First-principles data

SrCaAu2Sb2 [P-3m1]; r²SCAN+rVV10; reflectance (450 nm) 50 %; reflectance (550 nm) 52 %; reflectance (633 nm) 50 %; reflectance (650 nm) 50 %